Task: estimate the DFT-PBEsol result for tetragonal MnCoFe₂Al₈ in P4/mmm, tetragonal ((1,1) superlattice).
Answer: calculated band gap 0.00 eV

Q: What does DFT-r2SCAN give for NbC in P-6m2?
A: The calculated band gap is 0.00 eV.
In the lab, NbC (NaCl type, Fm-3m) shows a band gap of 0 eV (a metal, no gap).